Simulation summary

r2SCAN+rVV10 gives the (001) surface of triclinic Hg₈RuTe₁₂Zn₃ (space group P1, No. 1) a surface energy of 0.38 J/m².
r2SCAN+rVV10 gives neutral V_Mo in Chevrel Mo₃Se₄ (under molybdenum-rich conditions) a formation energy of 2.29 eV.